Computed values

LDA gives rhombohedral KTlI$_2$ in R3m, #160 a hole conductivity effective mass (directional harmonic mean) of 1.045 mₑ.
PBEsol gives trigonal Sc$_2$O$_2$S in P$\bar{3}$m1, #164 a hole conductivity effective mass (directional harmonic mean) of 0.682 mₑ, a Hill shear modulus of 77.88 GPa, an aggregate Young's modulus Y (VRH) of 198.9 GPa, a c$_{11}$ of 243.3 GPa and a c$_{12}$ of 108.3 GPa.
r2SCAN gives orthorhombic Sr$_2$MgSb$_2$ in Cmc2$_1$, #36 a hole conductivity effective mass (directional harmonic mean) of 0.344 mₑ.
LDA gives CdGaAsSe in R3m (remark: doubtful: the gap is so narrow that the bands may be inverted) a hole conductivity effective mass (directional harmonic mean) of 0.049 mₑ.
r2SCAN predicts that triclinic Ag$_2$Zn$_2$AlGaTe$_6$ in P1, #1 (remark: doubtful) has a hole conductivity effective mass (directional harmonic mean) of 0.632 mₑ.
PBEsol gives monoclinic Cd$_2$HgAsI$_3$ in Pm, #6 a hole conductivity effective mass (directional harmonic mean) of 0.446 mₑ, a Hill shear modulus of 6.20 GPa, an aggregate Young's modulus Y (VRH) of 16.30 GPa, a ν$_H$ of 0.315, a polycrystalline longitudinal elastic wave velocity v$_l$ of 2.023 km/s and a S-wave velocity of the polycrystalline material of 1.052 km/s.
r2SCAN+D3(BJ) gives monoclinic Li$_2$LaScTe$_4$ in P2/m, #10 a hole conductivity effective mass (directional harmonic mean) of 0.516 mₑ.
r2SCAN predicts that orthorhombic LiSb$_3$O$_4$I$_2$ in Amm2, #38 (remark: doubtful: two programs disagree under PBEsol) has a hole conductivity effective mass (directional harmonic mean) of 0.667 mₑ.
mBEEF predicts that rhombohedral HgGa$_2$Se$_2$ in R$\bar{3}$m, #166 (remark: doubtful) has a hole conductivity effective mass (directional harmonic mean) of 1.049 mₑ.
r2SCAN predicts that trigonal Sn$_2$CdS$_2$Se in P3m1, #156 (remark: doubtful: the gap is so narrow that the bands may be inverted) has a hole conductivity effective mass (directional harmonic mean) of 0.302 mₑ.
PBEsol predicts that Sr2MgPbS4 in P2/m has a hole conductivity effective mass (directional harmonic mean) of 0.565 mₑ, a Hill shear modulus of 32.74 GPa, an aggregate Young's modulus Y (VRH) of 82.90 GPa, a ν$_H$ of 0.266 and a polycrystalline longitudinal elastic wave velocity v$_l$ of 4.734 km/s.
r2SCAN gives tetragonal SrTaNO$_2$ in P4mm, #99 a hole conductivity effective mass (directional harmonic mean) of 0.510 mₑ.
MGGAC gives AgIn4AlSe8 in P-42m a hole conductivity effective mass (directional harmonic mean) of 1.135 mₑ.
r2SCAN predicts that orthorhombic Cs$_2$CaSe$_2$ in Ibam, #72 has a hole conductivity effective mass (directional harmonic mean) of 1.223 mₑ.
PBEsol gives monoclinic CsRbH$_4$As$_2$ in Pm, #6 a hole conductivity effective mass (directional harmonic mean) of 0.512 mₑ.
r2SCAN predicts that tetragonal Cs$_3$RbS$_2$ in P$\bar{4}$m2, #115 has a hole conductivity effective mass (directional harmonic mean) of 2.231 mₑ.
r2SCAN gives monoclinic Sr$_4$GeTeI$_2$ in P2/m, #10 (remark: doubtful) a hole conductivity effective mass (directional harmonic mean) of 0.477 mₑ.
revTPSS gives orthorhombic LaLuS$_3$ in Cmcm, #63 a hole conductivity effective mass (directional harmonic mean) of 0.542 mₑ.
mBJ predicts that Ga4SnSb2Se in I-42m has a hole conductivity effective mass (directional harmonic mean) of 0.122 mₑ.
r2SCAN predicts that cubic MgIn$_2$ZnF$_6$ in Fm$\bar{3}$m, #225 has a hole conductivity effective mass (directional harmonic mean) of 1.458 mₑ.
PBEsol+SOC predicts that trigonal NaGaSe$_2$ in P$\bar{3}$m1, #164 has a hole conductivity effective mass (directional harmonic mean) of 0.446 mₑ.
r2SCAN gives trigonal LiScSeTe in P3m1, #156 a hole conductivity effective mass (directional harmonic mean) of 0.330 mₑ.
PBEsol predicts that monoclinic CsK$_2$Ac$_3$Te$_6$ in C2/m, #12 has a hole conductivity effective mass (directional harmonic mean) of 0.453 mₑ, a Hill shear modulus of 13.63 GPa, an aggregate Young's modulus Y (VRH) of 34.54 GPa, a highest phonon frequency at q = 0 for the cell used in the calculation of 122.1 cm⁻¹, a mixing enthalpy with respect to R$\bar{3}$m CsAcTe$_2$ and R$\bar{3}$m KAcTe$_2$ of 9.790 meV atom⁻¹ and a ν$_H$ of 0.267.
PBEsol+D3(BJ) gives Mg2Ge2PSb3 in C2 a hole conductivity effective mass (directional harmonic mean) of 0.112 mₑ.